Calculated properties

At the r²SCAN ΔSCF level, aluminum at the zinc position paired with the zinc vacancy in IGZO (P2/m, monoclinic) (Ga and Zn ordered in rows, charge -1, atom: O with 3 In at 2.09 to 2.10 Å, 2.0 Å from the defect) (remark: such values missed their lab check) shows an O 1s BE shift referenced to the same crystallographic site in the pristine host of -1.17 eV, an O 1s BE shift referenced to the mean over O sites in the pristine host of -1.40 eV, an O 1s initial-state CLS vs. the equivalent site in defect-free bulk of -1.11 eV and a screening contribution to the O 1s binding-energy shift with respect to the corresponding site in the pristine crystal of -0.06 eV.
According to PBEsol ΔSCF on r²SCAN+rVV10 geometries, an O atom (in C7H6O; bonded to C, and to Si of the surface) of reacted benzaldehyde (inserted into a surface Si-O bond) on dehydrated amorphous SiO2 surface exposing strained silicon atoms and bearing 1.4 free OH groups per square nanometer (θ = 0.69 nm⁻²) (remark: not checked against measurements; one small patch, and a learned potential made the glass; the surface is metastable, as it has a lower form; other products may be lower) has a core-level O 1s binding-energy shift (relative to O bonded to C in gaseous benzaldehyde) of 0.55 eV.